1. bare Ru(10-10), reaction Hf(NMe2)4 → Hf(NMe2)3* + NMe2* (Hf(NMe2)4 = tetrakis(dimethylamido)hafnium), 0.92 nm² cell, gas at 10 Pa: transition-state theory on rev-vdW-DF2//r2SCAN+rVV10 (remark: this method missed its lab check on sticking probabilities; crowded by its periodic images; its electronic state is in doubt; r2SCAN+rVV10's magnetism here may be an artefact; the product can fall back, so it assumes a further step that takes 1 s; with estimated vibrations) base-10 logarithm of the per-site net rate in s⁻¹ at 150 °C, assuming no competing reactions -0.1, base-10 logarithm of the per-site net rate in s⁻¹ at 250 °C, assuming no competing reactions -0.1, base-10 logarithm of the per-site net rate in s⁻¹ at 350 °C, assuming no competing reactions -0.1, base-10 logarithm of the per-site net rate in s⁻¹ at 450 °C, assuming no competing reactions -0.1